{"formula": "single Sb adatom at a close-packed step on the Nb(110) surface", "xc": "transition-state theory on RPBE with PBEsol's prefactor", "remark": "the same calculation in r2SCAN+rVV10 missed its lab check on barriers; the slab's magnetism may be an artefact", "edge-diffusion jump rate per path along the base of the step at 25 °C [s⁻¹]": 2100, "edge-diffusion jump rate per path along the base of the step at 100 °C [s⁻¹]": 140000, "edge-diffusion jump rate per path along the base of the step at 250 °C [s⁻¹]": 1.6e+07, "edge-diffusion jump rate per path along the base of the step at 400 °C [s⁻¹]": 2.2e+08}
{"formula": "lone Zn adatom at a square-microfaceted A step on Au(111)", "xc": "transition-state theory on RPBE with r²SCAN+rVV10's prefactor", "remark": "the same calculation in r2SCAN+rVV10 missed its lab check on barriers", "edge-diffusion jump rate per path along the base of the step at 25 °C [s⁻¹]": 89000, "edge-diffusion jump rate per path along the base of the step at 100 °C [s⁻¹]": 3.2e+06, "edge-diffusion jump rate per path along the base of the step at 250 °C [s⁻¹]": 1.9e+08, "edge-diffusion jump rate per path along the base of the step at 400 °C [s⁻¹]": 1.8e+09}
{"formula": "a single Ta adatom at a B step (with a triangular microfacet) of Os(0001)", "xc": "transition-state theory on PBEsol with r²SCAN+rVV10's prefactor", "remark": "the same calculation in r2SCAN+rVV10 missed its lab check on barriers", "edge-diffusion jump rate per path along the base of the step at 25 °C [s⁻¹]": 0.0012, "edge-diffusion jump rate per path along the base of the step at 100 °C [s⁻¹]": 1.4, "edge-diffusion jump rate per path along the base of the step at 250 °C [s⁻¹]": 4100, "edge-diffusion jump rate per path along the base of the step at 400 °C [s⁻¹]": 350000}
{"formula": "lone Sn adatom on stepped Rh(111) at the B step (triangular microfacet)", "xc": "transition-state theory on RPBE with PBEsol's prefactor", "remark": "the same calculation in r2SCAN+rVV10 missed its lab check on barriers", "edge-diffusion jump rate per path along the base of the step at 25 °C [s⁻¹]": 700000, "edge-diffusion jump rate per path along the base of the step at 100 °C [s⁻¹]": 1.3e+07, "edge-diffusion jump rate per path along the base of the step at 250 °C [s⁻¹]": 3.9e+08, "edge-diffusion jump rate per path along the base of the step at 400 °C [s⁻¹]": 2.5e+09}